compound; symmetry; system; functional; remark; result
Ir2ZnAl intermetallic; No. 123; -; GGA-PBEsol; -; energy of formation -0.6 eV per atom
stannite-type SnCdCu2Te4; -; -; AM05; doubtful: it includes the strain energy of another functional's geometry; energy of formation -0.1 eV per atom
V4Pt intermetallic; No. 12; -; r2SCAN meta-GGA; -; energy of formation -0.3 eV per atom
C40 TaGe2; -; at 10 gigapascals; GGA-PBEsol; -; lowest optical phonon at the zone centre (negative if imaginary) 81.59 cm⁻¹
L12 Al3Ti; -; (001) biaxial strain, ε = -0.5%; r2SCAN meta-GGA; -; "density of states within about 0.2 eV of the Fermi level 0.549 states/eV per atom; mean Fermi velocity 5.415 10⁵ m/s; energy relative to the unstrained cell 0.585 meV/atom; mean in-plane stress, positive in tension -1.238 GPa"
CuCdOS; No. 129; (100) biaxial strain, ε = +1.5%; optB88-vdW; -; volume 17 Å³ per atom
AlB3P2Sb2; No. 35; -; DFT-LDA; -; volume 16 Å³ per atom
In2Ag2GeO6; No. 12; -; GGA-PBEsol; -; "hole mass (harmonic mean over directions) 1.685 m_e; shear modulus (Hill average) 30.04 GPa; Young's modulus (Hill average) 81.34 GPa; Poisson's ratio (Hill average) 0.354; longitudinal speed of sound in a polycrystal 4.568 km/s; transverse speed of sound in a polycrystal 2.173 km/s"
BiMg2Ba4AsSb2; No. 6; -; GGA-PBEsol; -; volume 35 Å³ per atom
strontium gallium oxide (SrGa4O7); No. 15; -; HSE06 hybrid DFT; -; computed band gap 4.3 eV
γ-Ge3N4; No. 227; at 5 gigapascals; MACE-MPA-0 (machine-learned potential); -; volume 10 Å³ per atom
HfPtAg intermetallic; No. 107; -; MACE-MPA-0 (machine-learned potential); -; volume 18 Å³ per atom